Calculated properties

| crystal | case | functional | remark | result |
|---|---|---|---|---|
| gaseous YCp2(SiH3) | name: bis(cyclopentadienyl)(silyl)yttrium | r2SCAN-D4//ωB97X-D3(BJ) | not checked against measurements | VIE 7.44 eV; adiabatic ionization energy (AIE) including structural rearrangement of the cation 6.80 eV; vertical electron affinity 0.58 eV; adiabatic electron affinity EA_ad 0.76 eV; VDE of the anion 0.77 eV |
| gaseous MoO2Cl2(thf) | name: dichlorodioxo(tetrahydrofuran)molybdenum | r2SCAN-D4//ωB97X-D3(BJ) | not checked against measurements | VIE 10.00 eV; IP_ad (cation is a complex of weakly interacting fragments) 8.90 eV; vertical electron affinity 0.97 eV; electron affinity (adiabatic, anion in loosely held pieces) 2.19 eV; vertical electron detachment energy of the weakly bound anionic fragment complex 3.02 eV |
| gaseous LaH(NEtMe)2 | name: bis(ethylmethylamido)hydridolanthanum | r2SCAN-D4//ωB97X-D3(BJ) | not checked against measurements | VIE 6.81 eV; first adiabatic ionization energy 6.47 eV; vertical electron affinity 0.43 eV; adiabatic electron affinity EA_ad 0.51 eV; VDE of the anion 0.62 eV |
| gaseous LaPhCl2 | name: dichloro(phenyl)lanthanum | PBE0-D3(BJ)//ωB97X-D3(BJ) | not checked against measurements | VIE 8.74 eV; adiabatic ionization energy (AIE) including structural rearrangement of the cation 7.45 eV; vertical electron affinity 1.09 eV; adiabatic EA (anion rearranges during geometry optimization) 1.19 eV; vertical detachment energy of the rearranged negative ion 1.39 eV |
| gaseous Ni(EtCp)H | name: (ethylcyclopentadienyl)hydridonickel | CCSD(T)//ωB97X-D3(BJ) | not checked against measurements | VIE 8.05 eV; adiabatic electron affinity EA_ad 1.28 eV; VDE of the anion 1.72 eV |
| gaseous Pt(NH2)(acac) | name: (acetylacetonato)(amido)platinum | r2SCAN-D4//ωB97X-D3(BJ) | not checked against measurements | VIE 7.66 eV; first adiabatic ionization energy 7.35 eV; vertical electron affinity 0.28 eV; adiabatic electron affinity EA_ad 0.92 eV; VDE of the anion 1.88 eV |
| gaseous Sn(MeCp)2 | name: bis(methylcyclopentadienyl)tin | ωB97M-V//ωB97X-D3(BJ) | not checked against measurements | VIE 7.68 eV; adiabatic ionization energy (AIE) including structural rearrangement of the cation 6.92 eV; adiabatic EA (anion rearranges during geometry optimization) 0.31 eV; vertical detachment energy of the rearranged negative ion 1.51 eV |
| gaseous ZnCl(O2CH) | name: chloro(formato)zinc | r2SCAN-D4//ωB97X-D3(BJ) | not checked against measurements; this method's vertical and adiabatic electronic energies are in an impossible order, so at least one is poor | VIE 10.57 eV; adiabatic ionization energy (AIE) including structural rearrangement of the cation 10.64 eV |
| gaseous MoF5(NiPr2) | name: (diisopropylamido)pentafluoromolybdenum | r2SCAN-D4//ωB97X-D3(BJ) | not checked against measurements | VIE 9.52 eV; vertical electron affinity 2.46 eV; adiabatic electron affinity EA_ad 3.00 eV; VDE of the anion 3.16 eV |
| gaseous Se(OH)(OtBu) | name: (tert-butoxo)(hydroxo)selenium | PBE0-D3(BJ)//ωB97X-D3(BJ) | not checked against measurements | VIE 8.43 eV; first adiabatic ionization energy 7.95 eV; adiabatic electron affinity EA_ad 0.78 eV; VDE of the anion 2.64 eV |
| gaseous SbMe2(OiPr) | name: isopropoxodimethylantimony | ωB97M-V//ωB97X-D3(BJ) | not checked against measurements | VIE 8.52 eV; first adiabatic ionization energy 8.00 eV |
| gaseous Hf(NMe2)3(SMe) | name: tris(dimethylamido)(methanethiolato)hafnium | r2SCAN-D4//ωB97X-D3(BJ) | not checked against measurements | VIE 7.12 eV; first adiabatic ionization energy 6.89 eV |